- beta-Si$_3$N$_4$ in P6$_3$/m, #176, phosphorus substitutional on silicon (P$_{\mathrm{Si}}$), charge -1, P relaxed off the site, like an interstitial beside a vacancy, no free-carrier scattering, 1e20 defects/cm³, 300 K, relaxation-time approximation: HSE06 (partly with r2SCAN force constants) + T-matrix and Boltzmann transport (remark: the same calculation in r2SCAN missed its lab check on dopants that give free carriers; the defect's scattering is probably a little low; this method makes the pure crystal's conductivity far too high) frequency up to which the spectral thermal conductivity integrates to 50% of κ$_{lat}$ 3.6 THz, MFP below which phonons contribute 50% of the lattice thermal conductivity 370 nm
- c-BP, interstitial lithium (Li$_{\mathrm{i}}$), charge +1, no free-carrier scattering, 1e20 defects/cm³, 300 K, relaxation-time approximation: r2SCAN + T-matrix and Boltzmann transport (remark: this method missed its lab check on dopants that give free carriers) frequency up to which the spectral thermal conductivity integrates to 50% of κ$_{lat}$ 4.8 THz, MFP below which phonons contribute 50% of the lattice thermal conductivity 720 nm